First-principles data

With rev-vdW-DF2, we obtain for Ba8Pd3Cu [R-3m] a density of states within about 0.4 eV of the Fermi level of 0.784 states/eV per atom.
With r²SCAN, we obtain for a neutral Sn-on-Nb antisite (14-fold site) in Nb6FeSn2 [P31m] (27-atom cell) a density of states within about 0.4 eV of the Fermi level of 0.680 states/eV per atom.
With PBEsol, we obtain for a neutral vacancy on the Zn sublattice in MnAgZn [P4/nmm, no. 129] (cell size N_atoms = 24) (remark: doubtful) a density of states within about 0.4 eV of the Fermi level of 0.598 states/eV per atom, a spin polarisation near the Fermi level of -3.09 %, a net spin moment of the cell of 0.348 μB and a largest spin moment on one atom of 1.066 μB.
Calculations on Ta2Pd9Te [P4/mmm] with r²SCAN yield a density of states within about 0.4 eV of the Fermi level of 0.416 states/eV per atom.